Computed values

Within r2SCAN meta-GGA, interstitial Pt in rhombohedral YOF (R-3m) is found to have a Bader charge of the Pt atom in charge state +4 of 1.32 e, a Bader charge of the Pt atom in charge state +3 of 0.99 e, a Bader charge of the Pt atom in charge state +2 of 0.70 e and a Bader charge of the Pt atom in charge state 0 of -0.07 e.
Pt on Y's site in YAl3N4 (Cm) (an ordered alloy) was studied in r2SCAN meta-GGA, where its Bader charge of the Pt atom in charge state +3 equals 1.03 e, its Bader charge of the Pt atom in charge state +2 equals 0.89 e, its Bader charge of the Pt atom in charge state +1 equals 0.73 e, its Bader charge of the Pt atom in charge state 0 equals 0.45 e, its Bader charge of the Pt atom in charge state -1 equals 0.17 e and its Bader charge of the Pt atom in charge state -2 equals -0.18 e.